DFT results

non-crystalline InGaZnO4, In atom (neighbours O at 2.04, 2.07, 2.11, 2.15 and 2.20 Å; nearest metal Ga at 3.19 Å; 4.93 Å from the defect) at an O vacancy holding one H (charge 0; as H on metal; the missing O was bonded to 2 Ga and 1 Zn; nearest metals Zn at 1.8 Å, Ga at 1.9 Å, Ga at 1.9 Å, Zn at 3.2 Å and In at 3.3 Å)
functional: DFT (r2SCAN)
remark: a learned potential made the glass; it may ionize in a larger cell; this form is never the stable one in HSE06
spin-up minus spin-down s-electron count in the atomic PAW sphere: 0.003 electrons
p-electron spin moment of the atom within its PAW sphere: 0.002 electrons
on-site d spin population (PAW sphere): 0.001 electrons

a free-standing (001) film of 6 cation layers cut from polar orthorhombic (Pca21) HfO2, polar axis c, 1×2 cell, with 3 × (F⁻ added on the positive face and O replaced by F on the negative face) per 52 Å² cell
functional: r2SCAN+rVV10
remark: not checked against measurements; includes the effect of the field from its faces' net charge; it may have no barrier to the lower form; only metastable
excess stress per surface in the direction of the 5.01 Å cell edge (positive values tensile): 1.16 N/m
surface excess stress per side of the slab, at right angles to the 5.01 Å cell axis (negative if compressive): 0.75 N/m
abs. excess shear stress (per face, along the 5.01 Å cell axis): 2.13 N/m